Compound; Symmetry; Theory; Atomic volume [A^3/atom]
tetragonal BaZnCd3 intermetallic; I4mm; DFT-PBEsol; 25.6
tetragonal CuPt4 intermetallic; I4/m; DFT (LDA); 14.2
Mg3Ir2ZnSi2; P3m1; DFT-PBEsol; 15.9
rhombohedral SrPtAuIn intermetallic; R3m; DFT (r2SCAN); 24.6